Computed values

Calculations on CdHg$_2$Zn$_2$Te$_5$ (space group R3m) with DFT-r2SCAN yield a directional harmonic mean hole mass ⟨1/m$_h$*⟩⁻¹ of 0.110 m0.
Calculations on Ba2Bi2O2Te3 (space group C2/m) with DFT-r2SCAN yield a directional harmonic mean hole mass ⟨1/m$_h$*⟩⁻¹ of 0.338 m0.
With DFT-PBEsol, we obtain for InAl$_3$P$_2$Sb$_2$ (space group C2) a directional harmonic mean hole mass ⟨1/m$_h$*⟩⁻¹ of 0.233 m0, a G$_{VRH}$ of 33.17 GPa, a polycrystalline Young's modulus (Hill) of 84.96 GPa, an ω$_{max}$(Γ) of the simulation cell of 421.5 cm^-1, a Hill-averaged Poisson ratio of 0.281 and a H$_V$ (empirical estimate) of 5.009 GPa.
With DFT-r2SCAN, we obtain for InAsS$_3$ (space group Immm) a directional harmonic mean hole mass ⟨1/m$_h$*⟩⁻¹ of 0.785 m0.